Compound, Space group, System, Functional, Remark, ⁶⁹Ga A-tensor eigenvalue of least magnitude [MHz], Intermediate-magnitude principal value of the ⁶⁹Ga hyperfine tensor [MHz], ⁶⁹Ga A-tensor eigenvalue of largest magnitude [MHz]
wurtzite GaN, P63mc, "N on Ga's site, charge +3, spin 1/2, about Cs symmetry, nucleus: Ga with 4 N at 1.93 to 1.95 Å, 1.95 Å from the atom with the most spin", HSE06, the isotropic part lacks core polarization, -88.0, -96.6, -101